Simulation summary

amorphous InGaZnO_x (In/Ga/Zn molar ratio 10/1/1), In atom (bonded to 5 O and 1 H; to 5 O without the defect; 1.90 Å from the defect) at interstitial H (charge -1; as H on metal; nearest metals In at 1.8 Å, In at 1.9 Å, Ga at 3.1 Å, Ga at 3.3 Å and In at 3.3 Å) by DFT-r2SCAN (remark: not checked against measurements; a learned potential made the glass; usually not the lowest form at this charge; includes a lasting rearrangement of the glass; without the cell's charged background, about 0.2 eV higher per unit of positive charge; with the core hole its sign may differ) -> initial-state contribution to the In 1s binding energy shift from the average over In atoms in the defect-free film 0.19 eV, In 1s binding energy shift without final-state effects, relative to the same atom in the absence of the defect 0.22 eV